First-principles data

K2PrSbS4 (C2) by r²SCAN → shear modulus 23 GPa, modulus of elasticity in tension 57 GPa
ZnAlON (R3m) by r²SCAN → shear modulus 85 GPa, modulus of elasticity in tension 221 GPa
calcium polonide (P6₃/mmc) by r2SCAN+rVV10 → shear modulus 23 GPa, modulus of elasticity in tension 57 GPa
thallium bismuth telluride (R3m) by r²SCAN → shear modulus 15 GPa, modulus of elasticity in tension 37 GPa
TlCdSbS₃ (Pmn2₁) by r²SCAN → shear modulus 8 GPa, modulus of elasticity in tension 22 GPa
Ca2CrHf4V2Si3O24 (C2) by r²SCAN → shear modulus 48 GPa, modulus of elasticity in tension 126 GPa
manganese(II) tungstate (P2/c) by r2SCAN+U → shear modulus 55 GPa, modulus of elasticity in tension 145 GPa
ScHf2Ta3C6 (C2/m) by r²SCAN → shear modulus 216 GPa, modulus of elasticity in tension 516 GPa
V₃B₂ (P4/mbm) by r²SCAN → shear modulus 215 GPa, modulus of elasticity in tension 509 GPa
yttrium tungstate (P1̄) by r²SCAN → shear modulus 34 GPa, modulus of elasticity in tension 88 GPa
Ag₂MgGeTe₄ (I4̄) by r2SCAN+rVV10 → shear modulus 13 GPa, modulus of elasticity in tension 36 GPa
Mg₂PtAuSnSb (R3m) by r2SCAN+rVV10 → shear modulus 34 GPa, modulus of elasticity in tension 92 GPa
MgSnAsP (Pna21) by r²SCAN → shear modulus 27 GPa, modulus of elasticity in tension 69 GPa
PrZn₂N₂ (P3̄m1) by GGA-PBEsol → shear modulus 80 GPa, modulus of elasticity in tension 203 GPa
MgBe7Te8 (P213) by r2SCAN+rVV10 → shear modulus 35 GPa, modulus of elasticity in tension 88 GPa
Mg₃GaN (Pm3̄m) by r²SCAN → shear modulus 59 GPa, modulus of elasticity in tension 142 GPa